compound	space group	system	method	remark	valence band maximum below the vacuum level [eV]	experimental value
gallium nitride (GaN)	-	slab model of the (101̄0) surface, with a thickness of about 11 Å	PBE	-	5.7	-
AlBN2	P3m1	(11-20) surface, 8.6 Å film	LDA	-	5.4	-
2H-tungsten ditelluride	P6₃/mmc, #194	nanosheet, 1 monolayer	HSEsol	-	5.1	-
ordered WTe₁.₅S₀.₅	-	nanosheet	WC	doubtful	4.6	-
silicon-I	-	(110)-oriented surface, H-capped slab of thickness 7.7 Å	PBEsol	-	4.7	-
ordered GaAs₀.₈Sb₀.₂	Cm, #8	(010)-oriented surface, d_slab = 6.2 Å	PBE	-	4.9	-
SbBr3	C2/m	sheet, 2 layers	PBE+D3	-	6.6	-
zinc-blende aluminum antimonide	-	(110)-oriented surface, d_slab = 8.8 Å	PBEsol+D3	-	4.8	ionisation energy = 5.15 eV (single crystal, (110) face, photoelectric threshold)